HSE06 on r2SCAN geometries run on a-In–Ga–Zn–O with cation ratio In:Ga:Zn = 1:1:4, Zn atom (neighbours O at 1.94, 1.99 and 2.01 Å; H at 1.67 Å; nearest metal Zn at 2.76 Å; 1.67 Å from the defect) at interstitial H (charge -1; as H on metal; nearest metals Zn at 1.7 Å, Zn at 1.7 Å, In at 2.8 Å, Ga at 3.0 Å and Zn at 3.4 Å) (remark: such values missed their lab check; a learned potential made the glass; usually not the lowest form at this charge; the sign means little, as η is near 1) finished: C_Q(⁶⁷Zn) = 10.2 MHz, electric field gradient asymmetry parameter = 0.94
r2SCAN-D4//ωB97X-D3(BJ) run on dissociative (e,2e) reaction of gas-phase LuS yielding Lu⁺ and atomic S (remark: not checked against measurements) finished: thermochemical reaction threshold ΔE(0 K) = 11.33 eV
optB86b-vdW run on 5-layer stack of WSe2 in AbA CaC BcB CaC AcA stacking, sites labeled bottom to top, uppercase for anions and lowercase for cations (remark: not checked against measurements) finished: separation of the closest atomic planes of layers 1 and 2 (numbered bottom to top) = 3.198 Å, separation of the closest atomic planes of layers 2 and 3 (numbered bottom to top) = 3.199 Å, separation of the closest atomic planes of layers 3 and 4 (numbered bottom to top) = 3.199 Å, separation of the closest atomic planes of layers 4 and 5 (numbered bottom to top) = 3.187 Å
HSE06 on r2SCAN geometries run on underdense amorphous InGaZnO4 of density 5.53 g/cm³, Ga atom (bonded to 4 O; 3.98 Å from the defect) at an O vacancy holding one H (charge -1; as H on metal; the missing O was bonded to 3 In and 1 Ga; nearest metals Ga at 1.9 Å, In at 2.6 Å, In at 2.7 Å, In at 3.1 Å and Ga at 3.2 Å) (remark: such values missed their lab check; a learned potential made the glass; metals trap two of the electrons, and in HSE06 such forms are almost never as stable as charge +1; includes a lasting rearrangement of the glass; the sign means little, as η is near 1) finished: C_Q (e²qQ/h) of ⁷¹Ga = -22.0 MHz
DFT-PBEsol run on interstitial F in a stack of amorphous HfO2 between W(110) electrodes with 6.2 more O per nm², distance to the outermost electrode plane 2.2 Å, interface 1, sheet density 8.8×10¹³ cm⁻² (remark: one site in one model; not checked against measurements) finished: defect formation energy for electrons exchanged with the electrode Fermi level, with respect to F2 molecules = -3.92 eV
B2GP-PLYP-D3(BJ)//ωB97X-D3(BJ) run on reaction CoF(CO)3(g) + e⁻ → Co(CO)3⁺(g) + F(g) + 2e⁻ (remark: not checked against measurements; a ground state's spin is unsure; spin-contaminated) finished: thermochemical reaction threshold ΔE(0 K) = 11.21 eV
PBE0-D3(BJ) run on gaseous NbI2 finished: molecular dipole moment = 0.45 D, energy of the highest occupied molecular orbital = -6.49 eV, computed frontier orbital energy gap = 3.16 eV, zero-point vibrational energy = 2.7 kJ mol⁻¹, S° at T = 298 K = 343 J/(mol K), strongest IR band position (harmonic) = 272 1/cm
RPBE ΔSCF on r2SCAN+rVV10 geometries run on adsorbate-free Cu (111) facet, Cl atom (bonded to 3 Cu of the surface) of reacted Si2Cl6 (split into Cl5Si2 (on Cu) and Cl (on Cu)), adsorbate coverage of 1.14 per nm² (remark: not checked against measurements; other products may be lower) finished: ΔBE(Cl 2p3/2) vs. Cl bonded to Si in Si2Cl6(g) (adsorbate-free surface work function Φ added) = -3.38 eV
ωB97M-V/C-PCM//B3LYP-D4 run on NH3-facilitated reaction of water with SiH(SiH3)2-SiH3 (a silicon cluster model) that breaks the Si–Si bond in aqueous solution, 3 additional explicit water molecules, 1 M etchant, associative mechanism (remark: this method missed its lab check; the change with temperature is unreliable) finished: log10 of the reaction rate per bond in 1/s from the Eyring equation at 80 °C with 1 M etchant = -4.3
ωB97M-V//r2SCAN+rVV10 run on a-HfO2 slab with 6.7 surface OH per nm², tetrakis(tert-butoxo)hafnium adsorbed on a full inhibitor layer of (dimethylamino)trimethylsilane (bound by SiMe3(NMe2) + H* → SiC3H9* + C2H7N; 2.5 per nm²), less one molecule per cell,, surface cell area 1.19 nm² (remark: not checked against measurements; crowded by its periodic images; one patch of a glass that a learned potential made) finished: ΔE_ads for the molecularly adsorbed state (negative = stable) = -1.43 eV
DFT-r2SCAN run on 3C-SiC (space group F-43m), Sr on C's site finished: Bader charge of the Sr atom in charge state +4 = 1.45 e, Bader charge of the Sr atom in charge state +3 = 1.44 e, Bader charge of the Sr atom in charge state +2 = 1.20 e, Bader charge of the Sr atom in charge state +1 = 1.14 e
TASK run on interstitial hydrogen near the interface between amorphous HfO2 and the underlying amorphous SiO2, depth of 2.1 Å in amorphous SiO2 from interface 1, 1 O neighbor(s) in charge state +1, 1 Hf and 1 Si neighbor(s) in charge state -1 (remark: one site in one model; shallow levels aren't counted; its depth differs with its charge) finished: lowest-formation-energy charge state with the Fermi level at the valence band edge of amorphous HfO2 = 1 e, q at EF = E_CBM of amorphous HfO2 = -1 e
HSE06 on r2SCAN geometries run on amorphous ternary oxide containing indium and zinc in a mole ratio of 1 to 5, Zn atom (neighbours O at 1.94, 1.95, 1.96 and 2.09 Å; nearest metal Zn at 2.91 Å; 2.46 Å from the defect) at interstitial H (charge +1; as a hydroxyl; nearest metals Zn at 2.4 Å, Zn at 2.5 Å, Zn at 2.5 Å, Zn at 2.6 Å and Zn at 2.7 Å) (remark: such values missed their lab check; a learned potential made the glass; includes a lasting rearrangement of the glass) finished: C_Q(⁶⁷Zn) = 17.8 MHz, electric field gradient asymmetry parameter = 0.14
HISS run on single N-for-O substitution in an amorphous oxide with cation composition In:Ga:Zn = 4:1:1, O site, first coordination shell in the undefected structure: 3 In at 2.07, 2.10, 2.23 Å (remark: a learned potential made the glass; not checked against measurements, and a related check on crystals missed; one site in one model) finished: reaction energy Er for occupying the vacant O site from ½N2 (charge state going from 0 to -1, electron chemical potential at the CBM, negative if downhill) = 0.79 eV, reaction energy Er for occupying the vacant O site from ½N2 (charge state going from +2 to -1, electron chemical potential at the CBM, negative if downhill) = 0.71 eV
DFT-HSE06 run on alpha-quartz silica (space group P3_221), point defect Pt(Si) finished: ZPL of the conduction-band-to-defect transition (initial charge state 0) = 4.35 eV, Franck–Condon shift for electron capture at charge 0 = 1.14 eV, average vibrational quantum for electron capture by a centre of charge 0 = 93 meV, lower limit of the Huang-Rhys parameter for electron capture at q = 0 = 12.2, classical barrier for nonradiative electron capture in the 0 charge state = 2.28 eV, luminescence peak if a centre of charge 0 captures an electron radiatively = 3.22 eV
ωB97M-V/C-PCM//B3LYP-D4 run on breaking of the Si-O bond in a cluster model of SiO2, Si(OSiH3)2(OH)-OH, on reaction with H3PO4 in the aqueous phase, 3 additional explicit water molecules, 1 M etchant, associative mechanism (remark: this method missed its lab check) finished: ΔG(separated reactants → reactant complex) at 25 °C = 13.4 kJ mol⁻¹, relative Gibbs energy of TS1 (Si-O formation, 25 °C, separated reactants taken as zero) = 44.0 kJ mol⁻¹, free energy of intermediate 1 (adduct) at 25 °C with respect to the separated reactants = 38.3 kJ mol⁻¹, ΔG(separated reactants → adduct Int2) at 25 °C = 59.9 kJ mol⁻¹, Gibbs free energy change from the isolated reactants to transition state 3 (silicon–oxygen bond scission) at 25 °C = 58.8 kJ mol⁻¹, ΔG(separated reactants → product complex) at 25 °C = 24.3 kJ mol⁻¹
r2SCAN+rVV10 run on SiH2 on hydroxylated anatase TiO2(001) with 4.7 terminal OH per nm², coverage 0.78 × 10¹⁴ cm⁻², molecular state (remark: not checked against measurements; the gap nearly closes, so it's sensitive to the cell and method; the real surface's reconstruction is left out; a bond of the surface opens) finished: Ead (negative values indicate attraction to the surface) = -4.37 eV
optB88-vdW//rev-vdW-DF2 run on net deposition reaction WF6 (g) + 3⁄2 SiH2I2 (g) -> W (s) + 3⁄2 SiF4 (g) + 3 HI (g) (remark: this method missed its lab check, putting depositions too far uphill) finished: reaction energy from total electronic energies = -2.75 eV, reaction free energy at 200 °C with each gas at 1 bar = -3.97 eV, reaction free energy at 300 °C with each gas at 1 bar = -4.20 eV, reaction free energy at 400 °C with each gas at 1 bar = -4.43 eV
r2SCAN+rVV10 run on shorted metal-ferroelectric-metal structure of Pca2_1 Hf0.5Zr0.5O2(001) with W(110) as top and bottom electrodes, 8-cation-layer ordered-alloy film, bcc-W electrodes strained to the film lattice, monodomain, sharp interfaces, P relative to cubic fluorite, topmost cation layer fully substituted with Y, 1/2 O vacancies at the top interface per cation in that layer, P pointing away from the top electrode (remark: not checked against measurements) finished: zero-field Pz of the mid-film structure (cubic fluorite reference) = 50.0 μC cm⁻², D-field in the middle of the film = 48.3 μC cm⁻², strain normal to the interface at the film's mid-thickness, taking bulk with the same in-plane lattice as zero = 0.1 %, mean cation–anion relative polar displacement along the plane normal in the bulk = 0.29 Å
DFT-HSE06 run on α-alumina, point defect V(Al), N↑ − N↓ equivalent to 1 μB at q = -2 and 0 μB at q = -3 finished: total mass-weighted distortion ΔQ (-2/-3) = 1.50 amu^½ Å, max. atomic displacement, -2/-3 = 0.16 Å
PBE0-D3(BJ) on r2SCAN+rVV10 geometries run on hydrogenated amorphous silicon carbonitride (SiCN:H) with 21% H (modelled as Si46N32C26H28), reaction Si-C + HF → Si-F + H-C of one molecule with one Si-C bond, at one 1.91 Å bond picked as typical, with the attacked Si bonded to 2 N and 2 C, and the leaving C to 1 H and 3 Si at angles of 97°, 112° and 127° to the bond (remark: not checked against measurements; the glass is a bond-switching model; this glass's gap and easiest reactions may be those of defects) finished: energy of the molecular precursor state relative to the gas-phase molecule plus the empty glass = -0.55 eV
DD-PBE0 on HSE06 geometries run on beta-silicon nitride (space group P6_3/m), P(Si)-P(Si) associate, charge +1, spin 1/2, about C1 symmetry, nucleus: Si with 4 N at 1.72 to 1.76 Å, 3.02 Å from the atom with the most spin (remark: this charge is never the stable one) finished: ∫(ρ↑ − ρ↓) dV over the atom's Voronoi cell = 0.008 electrons
rev-vdW-DF2 on r2SCAN+rVV10 geometries run on one manganese atom on free-standing monolayer 1H-WSe2 with oxygen in place of one selenium of the upper face (remark: the same calculation in r2SCAN+rVV10 missed its lab check) finished: binding energy at the global-minimum site with respect to the free atom, positive if bound = 0.99 eV, ΔETS for atom permeation, referenced to the gas-phase atom = 0.34 eV, energy at the most stable site relative to an adatom on the pristine sheet = -0.63 eV, transition-state energy for passing through the sheet, relative to an adatom on the pristine sheet = 0.70 eV
transition-state theory on optB88-vdW//r2SCAN+rVV10 run on bare (111) face of platinum, reaction [C4H9S]* + MoO2Cl2 → Cl* + [C4H9S]MoO2Cl at a full inhibitor layer of butanethiol (bound by BuSH → C4H9S* + ½ H2; 5.4 per nm²), 1.67 nm² supercell, gas pressure 10 Pa (remark: not checked against measurements; from a constrained structure, not a true saddle; the top may be a constrained point on the way into the layer; with estimated vibrations) finished: activation energy of the reaction from the adsorbed state, from the local Arrhenius slope at 400 °C = 2.07 eV, log10(k/s⁻¹) from the adsorbed state at 400 °C = -3.3, log10 of the reaction probability at 400 °C = -15.6
rev-vdW-DF2 on r2SCAN+rVV10 geometries run on single Mn atom on unsupported graphene with one V_C point defect (remark: the same calculation in r2SCAN+rVV10 missed its lab check) finished: binding energy at the global-minimum site with respect to the free atom, positive if bound = 6.20 eV, ΔETS for atom permeation, referenced to the gas-phase atom = -3.41 eV, energy at the most stable site relative to an adatom on the pristine sheet = -6.00 eV, transition-state energy for passing through the sheet, relative to an adatom on the pristine sheet = -3.21 eV
rev-vdW-DF2 run on Cp adsorbed on Ru(10-15) (remark: this method missed its lab check) finished: formation energy with CH4(g) and H2(g) as reference states = 3.30 eV
B2GP-PLYP-D3(BJ)//ωB97X-D3(BJ) run on gas-phase dissociative electron attachment e⁻ + Ge(CH2SiMe3)Cl3 → Ge(CH2SiMe3)Cl2⁻ + Cl (remark: not checked against measurements) finished: thermochemical reaction threshold ΔE(0 K) = 1.10 eV
r2SCAN+rVV10 run on bare (110) face of molybdenum, reaction [C5H7O2]* + Mo(C6H6)2 → [C5H7O2]Mo(C6H6)* + C6H6 at a full inhibitor layer of acetylacetone (enol) (bound by Hacac → C5H7O2* + ½ H2; 3.3 per nm²), surface cell area 1.54 nm² (remark: not checked against measurements; a structure isn't fully relaxed; the separated products may be too high) finished: reaction energy between isolated reactants and isolated products = 1.91 eV
B2GP-PLYP-D3(BJ)//ωB97X-D3(BJ) run on SeO2⁻ formation by electron attachment to gas-phase SeO2Br with loss of a neutral bromine atom (remark: not checked against measurements) finished: thermochemical reaction threshold ΔE(0 K) = -1.77 eV
PBE0-D3(BJ)//ωB97X-D3(BJ) run on reactant adduct in the vapor-phase ligand-exchange step MoOCl4 + AlH(CH3)2 → MoH(O)Cl3 + Al(CH3)2Cl, 2S+1 = 1 (remark: not checked against measurements) finished: enthalpy at 298 K with respect to the infinitely separated reactants = -38.7 kJ mol⁻¹
r2SCAN+rVV10 run on polar orthorhombic (Pca21) Hf0.5Zr0.5O2 with Lu on 6.25% of the cation sites and compensating vacancies on 1.56% of the O sites, (111) film at -2% biaxial strain, one quasi-random Hf15Zr15Lu2O63 cell (remark: not checked against measurements) finished: computed Eg (counting any defect levels) = 3.77 eV
PBEsol + Kubo-Greenwood run on RuAl in amorphous form, quenched from the melt, no thermal motion (remark: the same calculation in r2SCAN missed its lab check on glasses; one sample is partly crystalline; a learned potential made the glass) finished: residual resistivity ρ0 = 199 micro-ohm cm